r2SCAN+rVV10 predicts that the (100) surface plane of CoIr2 in #12 (4.7 Å film) has a net moment of 0.96 μB/atom.

DFT-HSE06 gives Cu8Ge in #139 (remark: doubtful: it includes the strain energy of another functional's geometry) an energy of formation of 0.00 eV/atom.

DFT-r2SCAN gives CoFeSi in #189 a net moment of 1.03 μB/atom.

DFT-HSE06 gives the (001) surface plane of CoPt2 in #141 (11.4 Å film) a work function of 5.01 eV.

DFT-HSE06 predicts that a 2D form of GeNi5S2 in #139 (2 layers) has a computed band gap of 0.00 eV.

vdW-DF2 predicts that IrLi2Si3 in #194 has a density of states within about 0.4 eV of the Fermi level of 0.295 states/eV per atom.

DFT-r2SCAN predicts that the (001) surface plane of Al8Ir2Rh in #71 (5.7 Å film) has a surface energy of 1.81 J/m2.

TASK predicts that the (110) surface plane of Al5Ni2Pt2Ru in #99 (8.5 Å film) has a computed band gap of 0.00 eV.

DFT-HSE06 predicts that the (11-20) surface plane of AuCrTe2 in #166 (7.9 Å film) has a largest spin moment on one atom of 3.641 μB.

r2SCAN+D3(BJ)-ATM predicts that the (010) surface plane of AsNbP2Ta2 in #38 (5.0 Å film) has a work function of 4.39 eV.

DFT-HSE06 predicts that an Ag(Pd) center in O6Pd2Zr in #162 (1 in 6) has a substitution energy of 3.72 eV.

PBEsol+D3(BJ) predicts that a 2D form of Bi2S2Te in #166 (1 layer) has a computed smallest direct gap of 1.290 eV.

HISS gives the (010) surface of InGaB2As4 in P1 (5.5 Å film) a computed band gap of 0.68 eV.

DFT-r2SCAN gives the (100) surface plane of CaGa2PdPt in #129 (8.2 Å film) a surface energy of 1.12 J/m2.

AM05 predicts that a Cu(Pd)^{×} center in Al2CuPd in #123 (32-atom cell) has a density of states within about 0.4 eV of the Fermi level of 0.208 states/eV per atom.

DFT-PBEsol gives CsF4Fe in #57 (remark: not the ground state) a largest spin moment on one atom of 4.005 μB.